crystal  symmetry  method  electron effective mass [electron masses]
LiSbS3  R3c  r²SCAN  0.63